Computed values

We ran LAK on r2SCAN geometries on an In atom (bonded to 5 O; 3.41 Å from the defect) at interstitial H (charge -1; as H on metal; nearest metals Zn at 1.7 Å, In at 1.9 Å, In at 3.4 Å, Zn at 3.5 Å and Ga at 3.5 Å) in amorphous InGaZnO4 of low density (4.75 g/cm³) (remark: such values missed their lab check, which had only other elements; a learned potential made the glass; usually not the lowest form at this charge; includes a lasting rearrangement of the glass) and found that its quadrupole coupling C_Q of ¹¹⁵In is 394 MHz.